Calculated properties

| Crystal | Case | Theory | Remark | Result |
|---|---|---|---|---|
| amorphous Si3N4 with 4.3 NH2 and 4.3 NH per nm² | tris(cyclopentadienyl)lanthanum adsorbed, 1.16 nm² cell, gas at 10 Pa | transition-state theory on rev-vdW-DF2//r²SCAN+rVV10 | not checked against measurements; one patch of a glass that a learned potential made; the slab has a lower form | log₁₀ of the equilibrium fractional surface coverage of the undissociated molecule at 250 °C, reactions excluded -2.2 |
| TiF4 adsorbed on hydroxylated α-Al2O3(0001), with 15.3 bridging OH per nm² | coverage 0.73 per nm², intact | RPBE-D3//r²SCAN+rVV10 | not checked against measurements | ΔE_ads (negative means binding) -1.01 eV |